Calculated properties

At the DFT-r2SCAN level, the nickel molybdenum nitride Ni₃Mo₈N₁₂ (P3̄1m) (element: Mo) shows a mean screening shift of Mo 3d5/2 of 0.08 eV.